Crystal  System  Method  Remark  ΔE for removal of neutral Cl to infinity (all atoms frozen) [eV]
Cl-modified Si(100) (6.8 Cl atoms/nm² added to the clean p(2×2) buckled-dimer surface)  recoil ejection of Cl from the surface, kick along the outward normal to the Cl atom, which has 1 Cl-Si bond to the surface and is outermost, 1.18 nm² cell at 0 K  RPBE on r2SCAN geometries  the same calculation in r2SCAN missed its lab check on differences between elements' cohesive energies  3.78